{"compound": "Mg2In4SeS7", "space_group": "#8", "method": "an optimally tuned hybrid (PBE-based)", "tuned percentage of short-range HF exchange [%]": 30.1, "Wannier function spread (tuning orbital) [Å²]": 1.97}
{"compound": "K7AsS2", "space_group": "#63", "method": "an optimally tuned hybrid (PBE-based)", "tuned percentage of short-range HF exchange [%]": 31.7, "Wannier function spread (tuning orbital) [Å²]": 4.33}